Simulation summary

r2SCAN+SOC gives ordered Cu$_{2}$Al$_{0.5}$In$_{0.5}$S$_{3}$ (Cm, monoclinic) a N(E) within ~0.4 eV of E$_{F}$ of 0.522 states/eV per atom.